DFT results

Crystal	Symmetry	Theory	Formation energy [eV per atom]
Co₃NiSi₄	R3, #146	PET-OMat-S (machine-learned potential)	-0.6
Hg₄S₂SeTe	Cm, #8	PET-OMAD-S (machine-learned potential)	-0.1